First-principles data

According to ωB97M-V/SMD//B3LYP-D4, Ge–Ge bond rupture on OH⁻ attack in aqueous medium (germanium represented by the cluster GeH2(GeH3)–GeH3) (4 more waters included explicitly, 1 mol dm⁻³ etchant, proceeds directly with no adduct) (remark: this method missed its lab check; the change with temperature is unreliable; ωB97M-V's barriers for Ge and SiGe are far above those from measured etch rates) has a Gibbs free energy barrier at 80 °C (largest rise from the reactants or any preceding minimum) of 118.7 kJ mol⁻¹ and a log10 of the Eyring rate constant per bond (s⁻¹) at 80 °C and 1 M etchant of -4.7.
At the HISS level, interstitial hydrogen near the interfaces of a HfO2/SiO2 bilayer dielectric on Si(001) (2.8 Å into the amorphous SiO2 from interface 3, the second interface of SiO2 with HfO2, bonded to 1 O at charge +1, bonded to 1 Hf at charge -1, Fermi level at the VBM of Si, against H2 molecules) (remark: one site in one model; not checked against measurements) shows a formation energy, charge state +1 of -0.28 eV and a formation energy, charge state -1 of 1.48 eV.
According to G0W0@ωB97X-D3(BJ)//ωB97X-D3(BJ), gaseous AsHCl2 (name: dichloroarsine) has an ionisation energy of occupied level 1, counted from the highest, degenerate levels grouped of 10.5 eV, an ionisation energy of occupied level 2, counted from the highest, degenerate levels grouped of 11.7 eV, an ionisation energy of occupied level 3, counted from the highest, degenerate levels grouped of 12.1 eV, an ionisation energy of occupied level 4, counted from the highest, degenerate levels grouped of 13.3 eV, an ionisation energy of occupied level 5, counted from the highest, degenerate levels grouped of 14.3 eV and an ionisation energy of occupied level 6, counted from the highest, degenerate levels grouped of 14.6 eV.
At the harmonic transition-state theory on rev-vdW-DF2 level, the loss of one Cl ligand from Al(N(CH3)2)Cl2* to form Al(N(CH3)2)Cl* and Cl* on Ni2Al3(10-11) with Al termination (remark: this method missed its lab check on barriers) shows a decadic logarithm of the forward rate coefficient in s⁻¹ at 200 °C of 9.4, a decadic logarithm of the forward rate coefficient in s⁻¹ at 300 °C of 10.1, a decadic logarithm of the forward rate coefficient in s⁻¹ at 400 °C of 10.5, a log10 of the reverse reaction rate per site in s⁻¹ at unit coverages and 300 °C of 9.9 and a log10 of the probability of reaction per surface impingement from the gas at 300 °C of 0.0.
At the r2SCAN meta-GGA level, a Ga atom (bonded to 4 O; to 5 O without the defect; 3.67 Å from the defect) at an O vacancy (charge 0; the missing O was bonded to 3 Ga; nearest metals Ga at 1.5 Å, Ga at 1.8 Å, Ga at 2.4 Å, Ga at 2.9 Å and In at 3.6 Å) in amorphous indium-gallium oxide (1:5 In:Ga) (remark: not checked against measurements; a learned potential made the glass; with the core hole its sign may differ) shows an initial-state Ga 1s core-level binding energy shift relative to the Ga average in the defect-free film of -0.05 eV and a ΔEB(Ga 1s, initial state) with respect to the same site in the defect-free cell of -0.02 eV.
At the r²SCAN+rVV10 level, MoO2Cl2 adsorbed on bare Ge(111), with adatoms and rest atoms (2×2) (coverage 0.60 per nm², intact) (remark: partly dissociated, with a bond stretched by over 18%; a bond of the surface opens) shows a deformation energy of the surface of 1.64 eV, an adsorbate preparation energy of 4.10 eV, an adsorbate-surface interaction energy E_int at the adsorbed geometry of -7.26 eV, a nonlocal vdW term of the adsorption energy of -0.39 eV, a ΔZPE of adsorption of 0.00 eV and a top harmonic vibrational wavenumber of the adsorbate of 1024 cm-1.
According to transition-state theory on RPBE with PBEsol's prefactor, Cr_1 on Rh(110) (remark: the same calculation in r2SCAN+rVV10 missed its lab check on barriers; the prefactor is assumed, and may be tenfold off) has a site-exchange rate per path with a top-layer atom, 25 °C of 2900 s⁻¹, a site-exchange rate per path with a top-layer atom, 100 °C of 160000 s⁻¹, a site-exchange rate per path with a top-layer atom, 250 °C of 1.5e+07 s⁻¹ and a site-exchange rate per path with a top-layer atom, 400 °C of 1.9e+08 s⁻¹.
At the rev-vdW-DF2 with HSE06 band edges level, Li on In's site in In3AlAs4 [P-43m] (an ordered alloy, with the pure elements as reservoirs) (remark: not checked against measurements) shows a formation energy for EF in the middle of the band gap of 0.67 eV and a thermodynamically stable charge state at EF = E_VBM + Eg/2 of -2 e.
At the CCSD(T)//ωB97X-D3(BJ) level, the gas-phase reaction SiH(CH3)3 + HBr → SiBr(CH3)3 + H2 shows a ΔrH(298 K) of -98.2 kJ mol⁻¹.
According to r²SCAN+rVV10, t-phase Hf0.75Zr0.25O2 (space group P42/nmc) with 6.25 cation% Ti (fully relaxed Hf23Zr7Ti2O64 supercell, one special quasi-random structure) has a mean Bader charge on Ti atoms of 2.33 e, a mean Bader charge on Hf atoms of 2.74 e, a mean Bader charge on Zr atoms of 2.70 e and a mean Bader charge on O atoms of -1.35 e.
According to r²SCAN on HSE06 geometries, B on Ge's site next to interstitial F in zinc-blende SiGe [F-43m] (an ordered alloy, charge -1, spin 1/2, about Cs symmetry, nucleus: B with 4 Si at 2.02 to 2.09 Å, part of the defect, 4.92 Å from the atom with the most spin) (remark: this charge is never the stable one; probably depends on the cell's size) has a ¹¹B quadrupolar coupling constant CQ of -0.41 MHz and a N↑ − N↓ in the atom's Voronoi cell of 0.001 electrons.
According to PBEsol on HSE06 geometries, the Al_Hf–Si_Hf center in m-HfO2 (charge 0, spin 1/2, about C1 symmetry, nucleus: Si with 4 O at 1.64 to 1.66 Å, part of the defect, 2.87 Å from the atom with the most spin) (remark: a lower, rearranged state exists) has a N↑ − N↓ in the atom's Voronoi cell of -0.003 electrons.
According to r²SCAN+rVV10, a gain peak (mostly the O-H stretch of weakly hydrogen-bonded OH bonded to two Zn) in the infrared difference spectrum (after less before, reacting groups only, field normal to the surface, 20 cm-1 line width) of the step O-H* + TiCl4 → O-TiCl3* + HCl on amorphous InGaZnO4 with 6.9 OH per nm² (1.2 nm² cell) (remark: not checked against measurements; one small patch, and a learned potential made the glass; the product may have lower forms) has an IR intensity increase ΔI per cell, as one line of the same peak height of 14 km/mol.
At the DD-PBE0 on HSE06 geometries level, Ge on Zr's site next to Hf on Zr's site in monoclinic ZrO2 [P21/c] (charge +1, spin 1/2, about C1 symmetry, nucleus: Hf with 7 O at 2.02 to 2.26 Å, part of the defect, 2.13 Å from the atom with the most spin) shows a N↑ − N↓ in the atom's Voronoi cell of -0.013 electrons.
According to ωB97M-V//ωB97X-D3(BJ), the gas-phase dissociative electron attachment e⁻ + Hf(allyl)(NMe2)3 → Hf(allyl)(NMe2)2 + NMe2⁻ (remark: not checked against measurements) has a minimum energy thermochemically required for the reaction at 0 K of 3.12 eV.
At the rev-vdW-DF2 level, an ordered monolayer of the phosphonic acid C11H26NO3P (R-PO(OH)2 → RPO3H* + H*, R = 11-aminoundecyl, H* on a surface anion) on bare wurtzite ZnO(10-10) (2.39 molecules per nm², 2 per cell) (remark: not checked against measurements; protons moved, so the layer isn't quite the equation's product) shows a monolayer formation energy per molecule from the uncoated substrate and the vapor (negative values favorable) of -4.06 eV and an area-normalized reaction energy with respect to the uncoated substrate and the vapor (negative values favorable) of -9.7 eV/nm².
At the r²SCAN+rVV10//rev-vdW-DF2 level, Cu(CH3CH(CH2)CH3) adsorbed on Al/Cu-terminated η2-CuAl(001) (axes b < c < a) (remark: the same calculation in rev-vdW-DF2 missed its lab check) shows a formation energy referenced to solid Cu and gas-phase CH4 and H2 of 2.56 eV.
According to HSE06 hybrid DFT, the Zr_Al–N_i center in w-AlN (charge +1, spin 1/2, about C1 symmetry, nucleus: Al with 4 N at 1.79 to 1.86 Å, 1.79 Å from the atom with the most spin) has an aluminum-27 nuclear quadrupole coupling eQV_zz/h of 5.74 MHz, a quadrupole asymmetry parameter of 0.27, a N↑ − N↓ in the atom's Voronoi cell of 0.005 electrons, a s contribution to the site's PAW-sphere spin magnetisation of -0.002 electrons, a l = 1 component of the spin population in the atom's PAW sphere of -0.004 electrons and a d-projected spin magnetization within the atom's PAW sphere of 0.005 electrons.
According to r2SCAN meta-GGA, an In atom (bonded to 5 O; 3.02 Å from the defect) at interstitial H (charge +1; as a hydroxyl; nearest metals Zn at 2.4 Å, In at 2.6 Å, In at 2.7 Å, Zn at 2.9 Å and Zn at 3.0 Å) in amorphous InGaZnO_x (In/Ga/Zn molar ratio 1/1/2) (remark: such values missed their lab check, which had only other elements; a learned potential made the glass) has a ¹¹⁵In quadrupolar coupling constant C_Q of 216 MHz and a η (EFG) of 0.09.
At the LAK on r²SCAN geometries level, a Ga atom (bonded to 4 O at 1.83 to 1.90 Å) in amorphous In-Ga-Zn oxide (In:Ga:Zn = 1:1:4) (defect-free, quenched sample 6) (remark: such values missed their lab check; a learned potential made the glass) shows a ⁷¹Ga quadrupole coupling constant (C_Q) of 11.2 MHz.
According to RPBE//r²SCAN+rVV10, the etch reaction SnF4(s) + Htfac(g) → SnF3(tfac)(g) + HF(g) (tfac = trifluoroacetylacetonate) of crystalline SnF4 [I4/mmm] (remark: only r2SCAN+rVV10 has a lab check's verdict) has a net reaction energy per atom removed of 0.33 eV.
At the LAK ΔSCF on r²SCAN geometries level, an O atom (bonded to 2 Al at 1.74 to 1.75 Å and 1 Pt at 2.07 Å; 1.9 Å into the amorphous Al2O3 from the electrode's outer plane) in a stack of Al2O3 (amorphous) between the (111) faces of two platinum electrodes (remark: atoms' shifts narrowly missed their lab check; one small model of the interface; the shift's zero is unsure by a few tenths of an eV) shows an O 1s BE shift (reference: mean peak position in amorphous Al2O3, 3–5.5 Å from the metal) of -1.05 eV.
According to r²SCAN on PBEsol geometries, a random distribution of Nb on the Ti sublattice of TiSi2 [Fddd, orthorhombic] (11.9 defects per 100 lattice sites, i.e. 36% of the Ti sublattice) has a g(EF), electronic density of states per atom at the Fermi level of 0.18 states/(eV atom).
At the DD-r²SCAN level, Bi on In's site in zinc-blende InP [F-43m] (net spin 0 μB at charge +2 and 1 μB at charge +1) (remark: such barriers missed their lab check, and real ones can be far lower) shows an activation barrier for capture of an electron at charge +2, Marcus model of 1.35 eV, a classical hole trapping barrier from configuration-coordinate potential energy curves, defect charge +1 before capture of 0.01 eV and a Marcus hole-capture barrier, q = +1 of 0.00 eV.